With r2SCAN meta-GGA, we obtain for a neutral Al interstitial in Sc2GaAlN4 (space group Pm) (32-atom cell) a largest shift of a host atom of 0.791 Å.